Calculated properties

When PtNiSi2 (Pm) (+1.6% biaxial strain in the (001) plane) is calculated with AM05, the density of states within about 0.4 eV of the Fermi level is 0.280 states/eV per atom.

When Cu2HgSnS4 (Aem2) is calculated with BEEF-vdW, the density of states within about 0.4 eV of the Fermi level is 0.228 states/eV per atom.

When Pb2Cd2SSe3 (Cm) (pressurized to 1.5 GPa) is calculated with PBEsol (remark: doubtful), the mean electron effective mass is 0.20 m_e.

We ran HSE06 on Mg5Cd (Amm2) (using the Mg5In cell parameters) and found that its density of states within about 0.2 eV of the Fermi level is 0.307 states/eV per atom.

When SnCd3Se4 (I4/mmm) is calculated with SOGGA11, the volume is 23.6 Å³/atom.

We ran PET-OMat-S (machine-learned potential) on MnAu9Cu2 (P4/mmm) and found that its lowest optical phonon at the zone centre (negative if imaginary) is 38.73 cm⁻¹.

When C4H11NO2Te (Pmn21) (at 6 GPa) is calculated with rVV10, the lowest optical phonon at the zone centre (negative if imaginary) is 60.44 cm⁻¹.

We ran r2SCAN on CoPtPd2 (Pmm2) and found that its net magnetic moment is 0.75 μB/atom.

When Ca3Ga2O6 (R-3c) is calculated with r2SCAN+rVV10, the theoretical band gap is 2.81 eV.

We ran r2SCAN on Nb5W4Mo (P4/mmm) and found that its lattice constant a is 3.223 Å, its lattice constant c is 16.17 Å, its density is 12.81 g/cm³ and its mean distance to the nearest neighbour is 2.792 Å.

We ran PBEsol on Ni2Mo3O8 (P63mc) ([0001] axis strained uniaxially by +1%) (remark: doubtful: a label or description may not fit the structure that was computed) and found that its volume is 11.0 Å³/atom.

When NaBaCoH6 (F-43m) (sheared by +1.12% between the [110] and [001] axes) is calculated with r2SCAN, the energy relative to the unstrained cell is -0.001 meV/atom and the shear stress is 0.132 GPa.

When TiVS2 (P-3m1) is calculated with SCAN, the theoretical band gap is 0.00 eV.

When MoAsP (Pca21) (+2% isotropic strain within the (001) plane) is calculated with HSE06, the theoretical band gap is 0.00 eV.

When Sr5Ga5Si (P-6m2) is calculated with MS-PBEl (remark: doubtful: it includes the strain energy of another functional's geometry), the formation energy is -0.38 eV/atom.

When Co3Ni5 (P4/mmm) (on the lattice of Co3Cu5) is calculated with HSE06, the density of states within about 0.2 eV of the Fermi level is 0.431 states/eV per atom, the spin polarisation near the Fermi level is -53.30 % and the largest spin moment on one atom is 2.170 μB.

We ran PBEsol on TiMnFeGa (P-43m) (remark: without LO-TO splitting) and found that its highest zone-center phonon frequency is 309 cm-1.

When SrMnSn2O7 (Ama2) is calculated with PBE+U, the formation energy is -2.10 eV/atom.

When YCo2NiGa4 (R-3m) is calculated with HSE03, the volume is 14.9 Å³/atom.

We ran optB88-vdW on AgPd2Zn (Fm-3m) and found that its density of states within about 0.2 eV of the Fermi level is 0.220 states/eV per atom.

When TaNbPt (P4/nmm) is calculated with MS-B86bl, the density of states within about 0.2 eV of the Fermi level is 0.765 states/eV per atom.

We ran SG4 on Ti2Ta5 (I4/mmm) (biaxially strained by -3.6% in the (100) plane, cell otherwise fixed) and found that its density of states within about 0.2 eV of the Fermi level is 1.529 states/eV per atom, its energy relative to the unstrained cell is 58.35 meV/atom and its mean in-plane stress, positive in tension is -15.72 GPa.

When Fe2NiZnN (P4/mmm) is calculated with PBEsol, the formation energy is -0.22 eV/atom.

When Hg5Se4Te (R3m) is calculated with AM05, the formation energy is -0.27 eV/atom.